formula & symmetry & case & theory & remark & result \\
\hline
Y3ScO6 & Cmc21 & Sc on Y's site, site 8b at 0.2 0.39 0.05, in the growth that favours it most & r2SCAN with HSE06 band edges & further charges may be stable & E$_{form}$ at the VBM (q = 0) 0.31 eV \\
Zn$_{0.867}$Pd$_{0.133}$S & F-43m & random substitutional alloy & r2SCAN meta-GGA & - & mean atomic volume 19.4 Å3/atom \\
rhombohedral AgTi$_2$(PO$_4$)$_3$ (silver titanium phosphate) & R-3c & (10-14) surface plane, O-terminated, with TiO beneath & r2SCAN meta-GGA & - & shift of the outer O atoms toward the vacuum, relative to the slab midplane 0.06 Å \\
Hf3AlN & Cmcm & (130) surface, ending in Al over 3 Hf & r2SCAN meta-GGA & - & work function φ 3.93 eV \\
beta-Si3N4 & P63/m & Hf on Si's site next to Si on N's site & PBE0 & Hf_Si–Si_N(+4) may not be converged; Hf_Si–Si_N(+3) may not be converged & transition level ε(3+/4+) measured from the VBM 0.86 eV \\
rhombohedral InY$_3$O$_6$ & R-3 & V$_\text{O}$, 18f site at (0.03, 0.21, 0.4), most favorable growth conditions for the defect & r2SCAN with HSE06 band edges & further charges may be stable & defect formation enthalpy with the Fermi energy at midgap 1.89 eV \\
hexagonal Bi$_3$TeO$_9$B & P6$_3$ & Pb$_\text{Bi}$ & HSE06 hybrid DFT & - & transition level ε(−/+) measured from the VBM 1.07 eV; transition level ε(−/+) measured down from the CBM 2.96 eV \\
hexagonal Sn$_6$Mn$_6$Hf & P6/mmm & (0001) surface plane, terminated by a half layer of Sn, with Sn beneath & r2SCAN meta-GGA & - & surface energy γ 0.88 J m⁻² \\